Simulation summary

formula  symmetry  system  measured  theory  remark  result
anatase TiO2  I4_1/amd  Nb_Ti center  TiO2 (phase not stated): defect level below the conduction band 0.2 eV (for Nb, donor, impurity ionisation energy)  r2SCAN with HSE06 band edges  -  transition level below conduction band (+1/0) 0.00 eV
Ti3O3N2  Cm  Gd_Ti center, position 2a, x/a = 0.07, y/b = 0, z/c = 0.7  -  r2SCAN with HSE06 band edges  4f levels left out  transition level below conduction band (+3/-1) 1.72 eV
ZnS  P3m1  Pm_Zn center, on the 1b lattice site, (x, y, z) = (1/3, 2/3, 0.38)  -  hybrid DFT (HSE06)  further charges may be stable; 4f levels left out  transition level below conduction band (+1/0) 0.04 eV
Zn2BaO3  Immm  Al_Zn center  -  r2SCAN with HSE06 band edges  -  transition level below conduction band (+1/0) 0.01 eV
alpha-TiNBr  Pmmn  O_N center  -  r2SCAN+rVV10 with HSE06 band edges  further charges may be stable  transition level below conduction band (+1/0) 0.01 eV
Al2Se3  Cc  Mn on Al's site, site 4a at 0.03 0.25 0.5  -  r2SCAN+rVV10 with HSE06 band edges  -  transition level below conduction band (0/-1) 2.13 eV
Hg2GeO4  Fddd  interstitial H  -  r2SCAN+rVV10 with HSE06 band edges  -  transition level below conduction band (+1/0) 0.04 eV
Cd3MgTe4  I-42m  Al_Mg center  -  r2SCAN+rVV10 with HSE06 band edges  -  transition level below conduction band (+1/0) 0.02 eV
ZnAgAsO4  I-4  Mn_Zn center  -  r2SCAN with HSE06 band edges  -  transition level below conduction band (+1/0) 1.81 eV
Li6HoB3O9  P2_1/c  B_i center  -  hybrid DFT (HSE06)  further charges may be stable; 4f levels left out  transition level below conduction band (+3/+1) 3.37 eV; transition level below conduction band (+1/-1) 1.97 eV; transition level below conduction band (-1/-2) 0.90 eV; transition level below conduction band (-2/-3) 0.36 eV
ZrHf3O8  P1  Zr_i center  -  r2SCAN with HSE06 band edges  further charges may be stable  transition level below conduction band (+1/0) 1.75 eV
TiMg4N4  P-1  S_N center, Wyckoff site 2i, x = 0.34, y = 0.32, z = 0.53  -  r2SCAN with HSE06 band edges  further charges may be stable  transition level below conduction band (+1/0) 0.04 eV
rutile SnO2  -  Zn_i center  -  DD-RSH-CAM  further charges may be stable  transition level below conduction band (+2/+1) 0.10 eV; transition level below conduction band (+1/0) 0.03 eV
Sr3BN3  P4/mmm  O_N center, Wyckoff 1c, x = 0.5, y = 0.5, z = 0  -  r2SCAN with HSE06 band edges  -  transition level below conduction band (+1/0) 0.01 eV
Ba5SrO6  C2/m  interstitial Sr  -  r2SCAN with HSE06 band edges  further charges may be stable  transition level below conduction band (+2/+1) 0.01 eV; transition level above valence band (+1/0) 3.48 eV; transition level below conduction band (+1/0) 0.00 eV
zinc-blende GaAs  F-43m  S on As's site  GaAs (F-43m): defect level below the conduction band 6.1 meV (for S, donor, As site)  DD-RSH-CAM  further charges may be stable  transition level below conduction band (+1/0) 0.00 eV